Computed values

According to rev-vdW-DF2, Sn₂TiS₄Se₂ (C2/m) has an energy of formation of -0.70 eV per atom.
At the PBEsol+D3 level, C₄H₈N₂O₄ (C2/m) (remark: doubtful: it includes the strain energy of another functional's geometry) shows an energy of formation of -0.64 eV per atom.
At the r2SCAN+rVV10 level, Ba2PtNi3 (R-3m) shows an energy of formation of -0.13 eV per atom.
At the GGA-PBEsol level, Cu4Fe3Ni (P-4m2) (remark: doubtful) shows an energy of formation of 0.12 eV per atom.
At the r2SCAN meta-GGA level, Ni₄Pt₇ (P-1) (remark: doubtful: it includes the strain energy of another functional's geometry) shows an energy of formation of -0.08 eV per atom.
According to GGA-PBEsol, HgAg₂GeSeTe₃ (Aem2) (Cm atomic arrangement with 42% mixed pairs) has an energy of formation of -0.08 eV per atom.
At the r2SCAN+D3(BJ)-ATM level, InGa3Al2N6 (C222) (remark: doubtful: it includes the strain energy of another functional's geometry) shows an energy of formation of -0.88 eV per atom.
At the GGA-PBEsol level, NbNi7 (Fm-3m) shows an energy of formation of -0.09 eV per atom.
According to DFT-LDA, Ga₂CuMg₆ (P-62m) (remark: doubtful: it includes the strain energy of another functional's geometry) has an energy of formation of -0.12 eV per atom.
At the vdW-DF2 level, Cu₂SiSe₂S (Cmc2₁) shows an energy of formation of -0.35 eV per atom.
According to DFT-LDA, AlHf₂O₅ (Cmcm) (remark: doubtful: it includes the strain energy of another functional's geometry) has an energy of formation of -3.56 eV per atom.
At the mBEEF level, Y3NbO7 (Pnma) (remark: doubtful: it includes the strain energy of another functional's geometry) shows an energy of formation of -3.68 eV per atom.